Calculated properties

Ag adatom on Mg(0001) by RPBE (remark: the same calculation in r2SCAN+rVV10 missed its lab check on barriers) => adatom migration barrier for hopping in the most favourable direction 0.035 eV
Hf adatom on Ag(111) by GGA-PBEsol (remark: the same calculation in r2SCAN+rVV10 missed its lab check on barriers; functionals disagree on its spin) => adatom migration barrier for hopping in the most favourable direction 0.041 eV
a single W adatom on Ru(0001) with Zn in a quarter of its top layer by GGA-PBEsol (remark: not checked against measurements; the added element's arrangement is assumed) => adatom migration barrier for hopping in the most favourable direction 1.808 eV
S adatom on Rh(110) by GGA-PBEsol (remark: the same calculation in r2SCAN+rVV10 missed its lab check on barriers) => adatom migration barrier for hopping in the most favourable direction 0.440 eV, hopping diffusion barrier along the second easiest direction 0.765 eV
single Mo atom adsorbed on a pseudomorphic Zn bilayer on Cu(100) by GGA-PBEsol (remark: not checked against measurements; the search for paths was incomplete; a lower site may have been missed; the adatom is metastable, as it's lower once it enters or rearranges the surface; it may sink or react before it hops; the adatom is partly embedded, or the surface buckles under it; probably depends on the cell's size; functionals disagree on its spin; the added element's arrangement is assumed) => adatom migration barrier for hopping in the most favourable direction 0.566 eV, hopping diffusion barrier along the second easiest direction 0.566 eV, activation energy for adatom exchange with a surface atom 0.015 eV
a single Mg adatom on Si(100)-(2×1), with one OH and one H on each dimer, and every OH on the same side of the row by rev-vdW-DF2 (remark: the same calculation in r2SCAN+rVV10 missed its lab check on barriers; the adatom is only metastable, as it can react with the surface; the search for paths was incomplete; a saddle lies slightly off the traced path) => adatom migration barrier for hopping in the most favourable direction 0.459 eV, hopping diffusion barrier along the second easiest direction 0.561 eV
a single Y adatom on Pd(100) by r²SCAN+rVV10 (remark: this method missed its lab check on barriers; the slab's magnetism may be an artefact) => adatom migration barrier for hopping in the most favourable direction 0.698 eV, activation energy for adatom exchange with a surface atom 0.915 eV
one W adatom on 0.25 ML N/Pt(111) by r²SCAN+rVV10 (remark: not checked against measurements; the adatom is metastable, as it's lower once it enters or rearranges the surface; it may sink or react before it hops; the program warned about an electronic state; the added element's arrangement is assumed) => adatom migration barrier for hopping in the most favourable direction 1.370 eV
a single Pd adatom on monolayer MoTe2 by GGA-PBEsol (remark: the same calculation in r2SCAN+rVV10 missed its lab check on barriers) => adatom migration barrier for hopping in the most favourable direction 0.525 eV
a single Ag adatom on W(110) under 1.5% of biaxial compression by GGA-PBEsol (remark: not checked against measurements) => adatom migration barrier for hopping in the most favourable direction 0.214 eV
a single B adatom on bare β-Mo2N(001) by r²SCAN+rVV10 (remark: this method missed its lab check on barriers; the slab's magnetism may be an artefact) => adatom migration barrier for hopping in the most favourable direction 2.566 eV
single W atom adsorbed on Mo(110) at a biaxial strain of −3% by r²SCAN+rVV10 (remark: not checked against measurements) => adatom migration barrier for hopping in the most favourable direction 0.703 eV
isolated W adatom on Ta(110) with 25% Ni in the top layer by GGA-PBEsol (remark: not checked against measurements; the adatom is metastable, as it's lower once it enters or rearranges the surface; it may sink or react before it hops; the added element's arrangement is assumed) => adatom migration barrier for hopping in the most favourable direction 1.846 eV, activation energy for adatom exchange with a surface atom 0.105 eV
single Ir atom adsorbed on Ni(111) at a biaxial strain of −1.5% by r²SCAN+rVV10 (remark: not checked against measurements) => adatom migration barrier for hopping in the most favourable direction 0.050 eV
single Au atom adsorbed on the Ti(0001) surface at a biaxial tensile strain of 3% by r²SCAN+rVV10 (remark: not checked against measurements) => adatom migration barrier for hopping in the most favourable direction 0.126 eV
one Hf atom adsorbed on the Ta-terminated side of a clean θ-TaN(0001) slab by r²SCAN+rVV10 (remark: this method missed its lab check on barriers; the slab's magnetism may be an artefact) => adatom migration barrier for hopping in the most favourable direction 0.283 eV